Computed values

wurtzite aluminum nitride, substitutional calcium impurity at the aluminum site next to a substitutional gallium impurity at the aluminum site, charge +1, spin 1, about C1 symmetry, nucleus: Al with 4 N at 1.85 to 1.90 Å, 1.9 Å from the atom with the most spin by DD-PBE0 on HSE06 geometries (remark: the isotropic part lacks core polarization) => ²⁷Al isotropic hyperfine coupling constant -14.1 MHz, axial part b of the aluminum-27 hyperfine interaction (A∥ = A_iso + 2b) 0.43 MHz
α-aluminum oxide, substitutional gallium impurity at the aluminum site next to a substitutional hafnium impurity at the aluminum site, charge 0, spin 1/2, about C3 symmetry, nucleus: Al with 6 O at 1.80 to 2.00 Å, 3.79 Å from the atom with the most spin, mean of 3 alike by PBEsol on HSE06 geometries (remark: this charge is never the stable one; the isotropic part lacks core polarization) => ²⁷Al isotropic hyperfine coupling constant 14.9 MHz, axial part b of the aluminum-27 hyperfine interaction (A∥ = A_iso + 2b) 0.80 MHz